Simulation summary

cubic SnTi$_3$ [Pm$\bar{3}$m]
functional: DFT-PBEsol
density of states within about 0.2 eV of the Fermi level: 1.459 states/eV per atom
mean Fermi velocity: 2.012 10⁵ m/s
shear modulus (Hill average): 37.07 GPa
Young's modulus (Hill average): 101.1 GPa
elastic constant C11: 133.1 GPa
elastic constant C12: 118.9 GPa

BaPbAu2As2 [P-3m1]
functional: AM05
density of states within about 0.2 eV of the Fermi level: 0.119 states/eV per atom

trigonal Ga$_2$Zn$_2$YLa [P$\bar{3}$m1], in the unit cell of SrYZn$_2$Ga$_2$
functional: DFT-r2SCAN
density of states within about 0.2 eV of the Fermi level: 0.443 states/eV per atom

tetragonal Sn$_3$Mg$_5$ [P4/mmm]
functional: DFT-PBEsol
density of states within about 0.2 eV of the Fermi level: 0.413 states/eV per atom

infinite-layer NiLaO$_2$, at a pressure of 15 GPa
functional: DFT-r2SCAN
density of states within about 0.2 eV of the Fermi level: 0.130 states/eV per atom
spin polarisation near the Fermi level: 50.25 %
largest spin moment on one atom: 0.886 μB

tetragonal BiAu$_2$Sr$_2$ [P4/mbm]
functional: DFT-r2SCAN
density of states within about 0.2 eV of the Fermi level: 0.486 states/eV per atom
energy relative to the Cmmm structure: 71.12 meV/atom

Sr2HfRhO6 [Fm-3m], at 10 GPa
functional: DFT-r2SCAN
density of states within about 0.2 eV of the Fermi level: 0.483 states/eV per atom

Ta7Co [Im-3m]
functional: DFT-PBEsol
density of states within about 0.2 eV of the Fermi level: 1.065 states/eV per atom
shear modulus (Hill average): 47.17 GPa
Young's modulus (Hill average): 131.7 GPa
elastic constant C11: 293.5 GPa
elastic constant C12: 170.3 GPa
elastic constant C44: 39.41 GPa

tetragonal Bi$_3$Cu$_4$Rb [P4/mmm]
functional: MN12-L
remark: doubtful
density of states within about 0.2 eV of the Fermi level: 0.285 states/eV per atom

Ta5Rh [Cmmm], +3% uniaxial strain along [100]
functional: DFT (LDA)
remark: doubtful: the average over energy may be far from the value at the Fermi level itself, and can even change the other way
density of states within about 0.2 eV of the Fermi level: 0.712 states/eV per atom

cubic PbNiO$_3$ (lead nickelate) [Pm$\bar{3}$m]
functional: DFT-HSE06
density of states within about 0.2 eV of the Fermi level: 0.506 states/eV per atom

monoclinic WHfS$_4$ [C2/m], in the unit cell of HfTiS$_4$
functional: r²SCAN+D3(BJ)
density of states within about 0.2 eV of the Fermi level: 0.600 states/eV per atom

TaHfS2Se2 [C2/m, #12], -2.25% biaxial strain parallel to (100), zero out-of-plane strain
functional: rev-vdW-DF2
density of states within about 0.2 eV of the Fermi level: 0.339 states/eV per atom
energy relative to the unstrained cell: 12.69 meV/atom
mean in-plane stress, positive in tension: -4.194 GPa

YVOSe2 [C2/m], spins ferromagnetic
functional: DFT-PBEsol
density of states within about 0.2 eV of the Fermi level: 0.733 states/eV per atom
spin polarisation near the Fermi level: 96.24 %
largest spin moment on one atom: 1.868 μB

cubic PtRuP [F$\bar{4}$3m]
functional: rev-vdW-DF2
density of states within about 0.2 eV of the Fermi level: 0.348 states/eV per atom
mean Fermi velocity: 8.345 10⁵ m/s

orthorhombic CuV$_3$ [Cmmm]
functional: MS-B86bl
density of states within about 0.2 eV of the Fermi level: 0.922 states/eV per atom
mean Fermi velocity: 3.228 10⁵ m/s

cubic W$_3$Ge [Pm$\bar{3}$n]
functional: LDA (VWN)
density of states within about 0.2 eV of the Fermi level: 0.484 states/eV per atom

hexagonal GaZnHf$_4$N$_2$ [P$\bar{6}$m2]
functional: rSCAN
density of states within about 0.2 eV of the Fermi level: 0.293 states/eV per atom

orthorhombic AlNiRhMn [Pmmm], in the unit cell of MnRhNiGa
functional: DFT-PBEsol
density of states within about 0.2 eV of the Fermi level: 0.384 states/eV per atom
mean Fermi velocity: 4.488 10⁵ m/s
spin polarisation near the Fermi level: 6.61 %
largest spin moment on one atom: 3.461 μB
magnetocrystalline anisotropy (positive for an easy axis): -0.102 meV/atom
magnetocrystalline anisotropy per volume (positive for an easy axis): -1.290 MJ/m³

tetragonal Bi$_4$Hf$_5$ [I4/m], +0.8% biaxial strain parallel to (001)
functional: DFT-PBEsol
density of states within about 0.2 eV of the Fermi level: 0.967 states/eV per atom
energy relative to the unstrained cell: 0.856 meV/atom
mean in-plane stress, positive in tension: 0.805 GPa

monoclinic Li$_5$Pt [C2/m], in the unit cell of PtAu$_5$
functional: vdW-DF
density of states within about 0.2 eV of the Fermi level: 0.383 states/eV per atom

trigonal Sn$_2$MoSe$_3$Te$_3$ [P3m1]
functional: DFT-HSE06
density of states within about 0.2 eV of the Fermi level: 0.156 states/eV per atom

hexagonal CoTiGe [P$\bar{6}$2m], at a pressure of 10 GPa
functional: DFT (LDA)
density of states within about 0.2 eV of the Fermi level: 0.873 states/eV per atom
largest spin moment on one atom: 0.000 μB

tetragonal CrK$_2$Cl$_2$Br$_2$ [I4/mmm]
functional: r²SCAN+SOC
density of states within about 0.2 eV of the Fermi level: 0.148 states/eV per atom
largest spin moment on one atom: 3.809 μB
largest orbital moment on one atom, in size: 0.017 μB